{"formula": "SrAgGa3", "sg": "I4mm", "xc": "PBEsol", "min. optical phonon freq. at Γ (imag. as negative) [cm-1]": 70.57, "e-ph resistivity at room temperature (I ∥ ab) [μΩ cm]": 13.47, "c-axis electron-phonon resistivity at room temperature [μΩ cm]": 19.09, "electron-phonon coupling constant λ": 0.472, "mean free path le of conduction electrons at room temperature [nm]": 8.775}
{"formula": "BaSrPtSi", "sg": "R3m", "xc": "HSE06", "heat of formation [eV atom⁻¹]": -0.74}
{"formula": "FeAlGe", "sg": "P4/nmm", "case": "+6.75% shear strain between [110] and [001]", "xc": "PBEsol", "min. optical phonon freq. at Γ (imag. as negative) [cm-1]": 151.2}
{"formula": "HfAuGa", "sg": "F-43m", "xc": "LDA", "mean atomic volume [Å^3/atom]": 19.4}